DFT results

crystal  case  method  remark  result
reaction Ir(MeCp)(chd)* → Ir(cyclo[CH2CHCHCHCHCH])(MeCp)* + H* on Ir(111) precovered with 7.4 O per nm²  1.61 nm² cell, chd: 1,3-cyclohexadiene  rev-vdW-DF2  -  C-H distance in the transition state (breaking bond) 1.52 Å; magnitude of the transition state's imaginary frequency (rigid slab) 477 cm-1; net Bader charge on the adsorbate in the transition state 0.67 e; zero-point correction to the forward barrier -0.10 eV
0.25 ML O(hcp)/Ru(0001)-(2×2)  Hf atom (bonded to 4 O, and to O and Ru of the surface) of intact adsorbed Hf(OMe)4, θ = 0.99 nm⁻²  r2SCAN on r2SCAN+rVV10 geometries  -  Bader charge of Hf (ground state) 2.51 e; Bader charge of Hf (with the core hole, counting its charge) 2.51 e; adsorbate's gain of Bader electrons with the core hole (which overstates the charge transfer) 0.72
a-Ga-Zn-O (cation ratio Ga:Zn = 1:5)  random atom, non-defective  r2SCAN ΔSCF  not checked against measurements; a learned potential made the glass  core-level O 1s binding-energy shift (relative to its element's mean in the defect-free film, highest of 16 sites) 0.69 eV; scatter (1σ) of the core-level O 1s binding-energy shift (over 16 sites) 0.30 eV; core-level O 1s binding-energy shift (relative to its element's mean in the defect-free film, mean over the 8 sites where it's bonded to 1 Ga and 3 Zn) 0.13 eV; core-level O 1s binding-energy shift (relative to its element's mean in the defect-free film, mean over the 4 sites where it's bonded to 4 Zn) 0.07 eV; core-level Zn 2p binding-energy shift (relative to its element's mean in the defect-free film, mean over 4 sites) 0.29 eV; core-level Zn 2p binding-energy shift (relative to its element's mean in the defect-free film, lowest of 4 sites) -0.09 eV
amorphous SiO2 with a surface OH density of 4.1 nm⁻²  band of the Si-O stretch of OH bonded to Si (mixed with the motion of the slab's own bonds; 3 modes per cell), simulation cell of 1.5 nm²  r2SCAN+rVV10  such values missed their lab check in r2SCAN+rVV10; one small patch, and a learned potential made the glass  harmonic wavenumber (intensity-weighted mean) 930 cm-1; harmonic wavenumber with D in place of H 921 cm-1